[DFT-PBEsol] orthorhombic tridymite (SiO2) (space group C222_1), (110)-oriented surface, 13.1 Å slab (remark: doubtful): film thickness t from the outermost nuclear positions = 10.79 Å
[DFT-PBEsol] (11-20) AlSrGeH surface (space group P3m1), 6.4 Å slab: film thickness t from the outermost nuclear positions = 6.459 Å, closest atom–atom distance = 1.669 Å
[DFT-PBE] ZrCoH3 (space group Cmcm), (100) surface, 5.3 Å film: film thickness t from the outermost nuclear positions = 3.980 Å, closest atom–atom distance = 1.599 Å
[DFT-PBEsol] La4N3H3 (space group P2/m), (100) surface, 18.0 Å film: film thickness t from the outermost nuclear positions = 16.33 Å, closest atom–atom distance = 2.160 Å
[DFT-PBE] RbKH2 (space group R-3m), (11-20) surface, 8.3 Å film: film thickness t from the outermost nuclear positions = 6.314 Å, closest atom–atom distance = 2.678 Å
[DFT-PBEsol] (111) antifluorite Li2S surface, 16.4 Å slab (remark: doubtful): film thickness t from the outermost nuclear positions = 14.53 Å, closest atom–atom distance = 2.416 Å
[DFT-PBE] (11-20) RbCsH2 surface (space group R-3m), 4.4 Å slab: film thickness t from the outermost nuclear positions = 2.305 Å, closest atom–atom distance = 2.737 Å
[DFT-PBEsol] In5Sn (space group C2/m), (010) surface, 3.4 Å film (remark: doubtful): film thickness t from the outermost nuclear positions = 1.451 Å
[DFT-PBEsol] (311) cubic LaH2 surface, 10.1 Å slab: film thickness t from the outermost nuclear positions = 9.213 Å, closest atom–atom distance = 2.264 Å
[DFT-PBE] (11-20) NbTaCP surface (space group P-6m2), 8.1 Å slab: film thickness t from the outermost nuclear positions = 6.856 Å
[DFT-r2SCAN] (110) AlCuTi2 surface (space group Pmmm), 4.6 Å slab (remark: doubtful: the cells may differ in a second way, such as a distortion that only some of them made, so their differences needn't come from the stated change): film thickness t from the outermost nuclear positions = 3.297 Å
[DFT-PBE] (100) MgCaH4 surface (space group P2_1/m), 17.3 Å slab: film thickness t from the outermost nuclear positions = 18.54 Å, closest atom–atom distance = 1.789 Å
[DFT-PBEsol] (11-20) TlBaSiH surface (space group P3m1), 11.3 Å slab: film thickness t from the outermost nuclear positions = 11.44 Å, closest atom–atom distance = 1.848 Å
[DFT-PBEsol] AlH3 (space group Pnnm), (010) surface, 7.3 Å film (remark: doubtful: the cells may differ in a second way, such as a distortion that only some of them made, so their differences needn't come from the stated change): film thickness t from the outermost nuclear positions = 7.190 Å
[DFT-PBE] (100) La4N2S3 surface (space group Pnnm), 10.2 Å slab (remark: doubtful: the cells may differ in a second way, such as a distortion that only some of them made, so their differences needn't come from the stated change): film thickness t from the outermost nuclear positions = 11.43 Å
[DFT-PBE] Sr2FeH6 (space group Fm-3m), (111) surface, 4.3 Å film (remark: doubtful): film thickness t from the outermost nuclear positions = 1.983 Å, closest atom–atom distance = 1.632 Å